DFT results

According to r2SCAN+U, perovskite sodium trifluoromanganate has a largest atomic moment of 4.25 μB, a magnetisation of 0.00 T and a lead of parallel spins over the best other order of -22 meV per magnetic atom.
At the r2SCAN level, MnFeB4 (Pmc21) shows a largest atomic moment of 0.70 μB, a magnetisation of 0.27 T, a size of the spin polarisation at Fermi level of 100 % and a lead of parallel spins over the best other order of 8 meV per magnetic atom.
According to r2SCAN+U, CoPt2RhO5 (Imm2) (remark: the magnetic order is undecided) has a largest atomic moment of 2.51 μB, a magnetisation of 0.06 T, a size of the spin polarisation at Fermi level of 41 % and a lead of parallel spins over the best other order of -2 meV per magnetic atom.
At the r2SCAN level, FeAl3N4 (P63mc) shows a largest atomic moment of 3.60 μB, a magnetisation of 0.00 T and a lead of parallel spins over the best other order of -41 meV per magnetic atom.